At the r2SCAN meta-GGA level, ZnAsP in I2_12_12_1 shows a wavenumber of the lowest-lying optical phonon at the Brillouin zone centre (negative if imaginary) of 84.86 cm-1.

At the WC level, the rubidium potassium lanthanum iodide RbK2LaI6 in R3 shows a calculated E_g^dir of 3.508 eV.

According to TM, L10 MnPt (ε_biax = +2.25% in the (110) plane) has a density of states within about 0.4 eV of the Fermi energy of 0.474 states/eV per atom and a largest local spin magnetic moment μ_spin of 3.792 Bohr magnetons. In experiments on unstrained MnPt (P4/mmm), the ordered moment is 4.3 μB (for Mn, neutron diffraction).

At the DFT-LDA level, ordered In0.75Ga0.25Se in R3m shows a calculated energy band gap of 0.2 eV.

According to HSE06 hybrid DFT, BaMgAsBr in P4/nmm (-1% biaxial strain in the (110) plane) has a calculated energy band gap of 1.8 eV.

According to HSEsol, the copper mercury gallium sulfide CuHg2GaS4 in I-42m has an electron effective mass m* of 0.12 mₑ.

At the HSE06 hybrid DFT level, the cobalt vanadium oxide CoVO3 in Cmcm shows a cell volume per atom of 14 A^3/atom.

At the r2SCAN meta-GGA level, ordered In0.2Ga0.8Sb in R3m (external pressure of 6 GPa) shows a calculated E_g^dir of 0.497 eV.